| Compound | Space group | System | Theory | Energy of substitution [eV] |
|---|---|---|---|---|
| cubic Ti3Sn intermetallic | #221 | Pb-on-Sn substitution, substitution level 1/8 | HSE06 | 0.88 |